Computed values

[PBEsol] Fe-Co-Pt compound Fe3Co2Pt (space group No. 123), ε_biax = -2.25% in the (001) plane: a-axis length = 3.683 Å, c = 10.34 Å, density ρ = 11.38 g/cm3, mean NN distance = 2.495 Å, minimum first-shell coordination distance d_min of Co = 2.428 Å, first-shell Co bond distance (max.) = 2.604 Å
[r2SCAN+rVV10] Ge2BiGaTe5 (space group No. 156): a-axis length = 4.161 Å, c = 17.45 Å, density ρ = 6.740 g/cm3